Q: What does PBEsol give for La2Ru2GeSi [P4mm] (at 4 GPa)?
A: The average volume per atom is 20.1 Å³ per atom.

Task: estimate the vdW-DF3-opt1 result for cadmium hafnate [R-3] (ε_biax = +2.4% in the (10-10) plane).
Answer: average volume per atom 13.4 Å³ per atom